formula  case  theory  remark  result
O/PtSi(011) (Si-terminated surface)  axes b < a < c, the most weakly bound atom of an adsorbed layer of 5.1 O atoms/nm² (4 per cell), with the others left on the surface, most stable site  rev-vdW-DF2  the layer reconstructs the surface, and other reconstructions may be lower  vibrational frequency of O in the fixed host (lowest of three modes) 249 cm⁻¹; vibrational frequency of O in the fixed host (middle of three modes) 514 cm⁻¹; vibrational frequency of O in the fixed host (highest of three modes) 628 cm⁻¹
one additional O atom incorporated in an amorphous Ti<sub>35</sub>Al<sub>15</sub>N<sub>50</sub> matrix  in one cell, at the most stable site, with nearby atoms Al 1.76, Ti 1.93, Al 2.00 Å away  r2SCAN  a most stable site has a host atom moved to another place, and a lower one may have been missed; a learned potential made the glass  vibrational frequency of O in the fixed host (lowest of three modes) 352 cm⁻¹; vibrational frequency of O in the fixed host (middle of three modes) 374 cm⁻¹; vibrational frequency of O in the fixed host (highest of three modes) 678 cm⁻¹
the transition state for diffusion of O into the Mo/Si-terminated tetragonal MoSi2(110) surface  the most weakly bound atom of an adsorbed layer of 9.3 O atoms/nm² (5 per cell), with the others left on the surface, between its most stable site on the surface and that up to 2.15 Å deep  rev-vdW-DF2  a whole plane shifted sideways, so it may depend on the slab's size; the highest saddle may be that of a move along the surface; the saddle leads to a state with a displaced host atom; the saddle leads to a state with another adatom moved  vibrational frequency of O in the fixed host (lower of two modes across the path) 341 cm⁻¹; vibrational frequency of O in the fixed host (higher of two modes across the path) 661 cm⁻¹
O/ZrSi<sub>2</sub>(021) (Si-terminated surface)  axis convention c < a < b, Γ_O = 1.6 nm⁻², preferred site  rev-vdW-DF2  -  vibrational frequency of O in the fixed host (lowest of three modes) 304 cm⁻¹; vibrational frequency of O in the fixed host (middle of three modes) 337 cm⁻¹; vibrational frequency of O in the fixed host (highest of three modes) 574 cm⁻¹
one additional O atom incorporated in an amorphous Ti<sub>47</sub>N<sub>33</sub>O<sub>20</sub> matrix  most stable position in a single cell, titanium neighbors at 1.88, 1.92, 2.02 and 2.09 Å  r2SCAN  a learned potential made the glass  vibrational frequency of O in the fixed host (lowest of three modes) 396 cm⁻¹; vibrational frequency of O in the fixed host (middle of three modes) 497 cm⁻¹; vibrational frequency of O in the fixed host (highest of three modes) 663 cm⁻¹
subsurface interstitial O under the stepped Rh(211) surface  the most weakly bound atom of an adsorbed layer of 9.9 O atoms/nm² (7 per cell), with the others left on the surface, most stable site up to 2.15 Å deep  rev-vdW-DF2  metastable, as a structure with another adatom moved lies lower  vibrational frequency of O in the fixed host (lowest of three modes) 412 cm⁻¹; vibrational frequency of O in the fixed host (middle of three modes) 460 cm⁻¹; vibrational frequency of O in the fixed host (highest of three modes) 621 cm⁻¹
subsurface interstitial O under the Si/Ti-terminated C54-TiSi2(131) surface  axes a < b < c, 1.4 O atoms/nm², most stable site up to 2.15 Å deep  rev-vdW-DF2  run without spin, though it may be magnetic  vibrational frequency of O in the fixed host (lowest of three modes) 248 cm⁻¹; vibrational frequency of O in the fixed host (middle of three modes) 321 cm⁻¹; vibrational frequency of O in the fixed host (highest of three modes) 626 cm⁻¹